Calculated properties

With r²SCAN, we obtain for BaErCu3Zn (P3m1) a volumetric mass density of 7.20 g/cm3, a ΔE vs. competing phases of 54 meV per atom and a density of states at the Fermi energy of 0.69 per eV per atom.
With r²SCAN, we obtain for tetragonal La₃Au₄Ge₄ (P4̄m2, #115) a net magnetic moment μ of 0.0 μ_B/atom.
Calculations on trigonal Na₂ThP₂ (P3̄m1, #164) with r²SCAN yield a heat of formation of -1.0 eV/atom.
Calculations on orthorhombic Dy₂ScNbO₇ (Imma, #74) with r²SCAN (remark: 4f levels left out) yield a calculated band gap Eg of 2.9 eV.
With r²SCAN, we obtain for tetragonal Ti₅SbTe₂ (I4/mcm, #140) a net magnetic moment μ of 0.0 μ_B/atom.
Calculations on trigonal K₂HfI₆ (P3̄, #147) with rev-vdW-DF2 yield a net magnetic moment μ of 0.0 μ_B/atom.
Calculations on F/Si(111) at +1.2% strain with GGA-PBEsol yield an energy change upon grafting of -0.802 eV per site.
Calculations on Ir4Cd2B3 (Pmm2) with r²SCAN+rVV10 yield a heat of formation of -0.2 eV/atom.
Calculations on hexagonal CaTc₃Rh₃P₄ (P6̄m2, #187) with GGA-PBEsol yield a calculated band gap Eg of 0.0 eV.
With r²SCAN, we obtain for the rhombohedral Cs₂KPd₂ (0001) surface (R3̄, #148) (remark: may be polar) a surface formation energy of 0.2 J m⁻².
With PBEsol, at the excited state's structure, we obtain for α-strontium phosphate a depth of the Ce³⁺ 5d level below the conduction band minimum of 1.74 eV.
With r²SCAN, we obtain for cubic thorium(IV) phosphide (I4̄3d, #220) a net magnetic moment μ of 0.0 μ_B/atom.
With r²SCAN, we obtain for CdAs2O6 (P-31m) a net magnetic moment μ of 0.0 μ_B/atom.
Calculations on Li2PtH6 (Fm-3m) with r²SCAN yield a heat of formation of -0.4 eV/atom.
Calculations on the (121) surface of DyScS3 (Pnma) (another cut) with r²SCAN yield a surface formation energy of 0.8 J m⁻².
Calculations on Pt-covered Ir(111) held at 170 °C under 1000 Pa with our DFT code (PBE) yield a lowest second-layer exchange energy of 0.48 eV, a barrier for the reaction of atomic oxygen with atomic hydrogen of 0.85 eV, a barrier to reaction between OH and H of 0.25 eV and a cleaning time (log10 of the value in seconds) of -2.99.
Calculations on TaNbV2O10 (P21/c) with HSE yield a calculated band gap Eg of 3.6 eV.
With HSE, we obtain for cubic Ba₂HfTiO₆ (Fm3̄m, #225) a calculated band gap Eg of 4.0 eV. Experiment gives BaHf0.5Ti0.5O3 (alloy, amorphous) an optical gap of 4.6 eV (film, spectroscopic ellipsometry).
Calculations on the Pt₃Ge overlayer on Ru(0001) (−2% strain, 150 °C) with RPBE harmonic vibrations yield a M–CO stretching frequency of atop CO of 440 cm-1 and a C–O stretching wavenumber of CO adsorbed at a top site of 2062 cm-1.
With HSE (33% exact exchange) defect energies in mass action, we obtain for CdTe with 40% ZnTe, doped with 10^18 cm⁻³ Li, grown at 1000 °C with anion share 1 (remark: in holes, at the solubility limit) a log10 of the doping limit in cm⁻³ of 19.50.
With HSE (33% exact exchange) defect energies in mass action, we obtain for GaP with 45% InP, doped with 10^18.27 cm⁻³ Be, grown at 1000 °C with anion share 0.55 and 10^−1 bar of hydrogen, annealed at 475 °C a log10 p (cm^-3) of 18.17 and a log10 of the compensating charge concentration in cm⁻³ of 14.66.
Calculations on Ga₂AsP with a thickness of 1 µm and a doping concentration of 1 × 10¹⁵ cm⁻³ with VASP (mBJ) yield a reverse breakdown voltage VBR of 47.0 V, an electron drift velocity at breakdown of 0.571 10⁷ cm/s and an electric field for a hole ionisation coefficient of 10⁴ cm⁻¹ of 0.467 MV/cm.
Calculations on rhombohedral Hf₂V₃Os (R3̄m, #166) with r²SCAN yield a net magnetic moment μ of 0.0 μ_B/atom.
Calculations on tetragonal NaBaMgAg (P4/nmm, #129) with r²SCAN yield a ΔE vs. competing phases of 8 meV per atom and a density of states at the Fermi energy of 0.48 per eV per atom.